Calculated properties

Q: What does DFT-r2SCAN give for a (110) surface slab of TaNbSi (about 9 Å thick ({112} on the underlying tetragonal axes), with Zr for the outermost Ta)?
A: The workfunction is 3.3 eV.

Task: estimate the DFT-r2SCAN result for the (010) surface of TiAl5 (Cmmm) (12.5 Å film).
Answer: workfunction 4.3 eV

Q: What does HSE03 give for a (010) surface slab of HfZr₃Nb (about 14 Å thick (on the ordered crystal's own axes), with Sc for the outermost Zr)?
A: The workfunction is 3.7 eV.

Task: estimate the MS-PBEl result for the (001) surface of monoclinic Ag₄Cu (C2/c, no. 15) (9.2 Å film).
Answer: workfunction 4.4 eV

Task: estimate the r2SCAN+SOC result for the (100) surface of MgHfZn (P4/nmm) (9.6 Å film).
Answer: workfunction 3.5 eV

Task: estimate the DFT-PBEsol result for the (11-20) surface of TiNbMo2N4 (P-6m2) (7.1 Å film).
Answer: workfunction 3.8 eV

Task: estimate the HSE06+D3(BJ) result for a 2D sheet of rhombohedral Ti₂SbTe₂ (R3̄m, no. 166) (1 layer).
Answer: workfunction 4.7 eV

Task: estimate the r2SCAN+SOC result for the (100) surface of tetragonal BaPdInSn₂ (I4mm, no. 107) (9.7 Å film).
Answer: workfunction 3.6 eV

Q: What does HISS give for the (110) surface of Co5Si (P4/mmm) (7.3 Å film) (remark: doubtful: the cells may be in different spin or electronic states, so their differences needn't come from the stated change)?
A: The workfunction is 4.1 eV.

Task: estimate the DFT-HSE06 result for the (101̄0) surface of hexagonal SrPt₃Si₂ (P6₃/mmc, no. 194) (10.9 Å film).
Answer: workfunction 4.3 eV

Task: estimate the DFT-r2SCAN result for a (010) film of Mn3Fe2Co (about 8 Å thick (on the ordered crystal's own axes), with Pt for the outermost Mn) (remark: doubtful).
Answer: workfunction 4.8 eV

Task: estimate the DFT-PBEsol result for the (101) surface of tetragonal Ti₄WGe₃ (I4/mcm, no. 140) (6.8 Å film).
Answer: workfunction 3.9 eV

Task: estimate the SOGGA result for the (100) surface of orthorhombic Y₃GeTe₂ (Immm, no. 71) (6.3 Å film).
Answer: workfunction 3.3 eV

Task: estimate the r2SCAN+D3(BJ)-ATM result for the (001) surface of orthorhombic ScPd (Cmcm, no. 63) (8.9 Å film).
Answer: workfunction 3.8 eV

Q: What does HISS give for the (010) surface of orthorhombic FePtCu (Imm2, no. 44) (9.1 Å film)?
A: The workfunction is 4.4 eV.

Task: estimate the DFT-PBEsol result for the (101̄1) surface of rhombohedral Fe₆Ga (R3̄m, no. 166) (10.2 Å film).
Answer: workfunction 4.1 eV

Q: What does DFT-PBEsol give for the (010) surface of monoclinic Mg₃Au₂Zn₄ (C2/m, no. 12) (6.4 Å film)?
A: The workfunction is 4.2 eV.

Task: estimate the SCAN+rVV10 result for the (100) surface of tetragonal BaZnIn₃ (I4mm, no. 107) (9.4 Å film).
Answer: workfunction 3.6 eV

Q: What does optB88-vdW give for the (100) surface of FePd6Zn5 (C2/m) (19.6 Å film)?
A: The workfunction is 4.6 eV.

Task: estimate the DFT-PBEsol result for the (100) surface of CaAuGa (C2/m) (7.7 Å film).
Answer: workfunction 2.9 eV

Task: estimate the BEEF-vdW result for the (001) surface of Sc2InN3 (Pmmn) (9.6 Å film).
Answer: workfunction 4.7 eV

Task: estimate the r2SCAN+rVV10 result for a 2D sheet of monoclinic FeCoTe₄ (P2/m, no. 10) (1 layer).
Answer: workfunction 5.0 eV

Q: What does DFT-PBEsol give for the (311) surface of L12-ordered CrPt₃ (5.8 Å film)?
A: The workfunction is 5.1 eV.

Q: What does HISS+SOC give for the (100) surface of tetragonal LaAu₂GaSn (P4/nmm, no. 129) (6.8 Å film)?
A: The workfunction is 4.1 eV.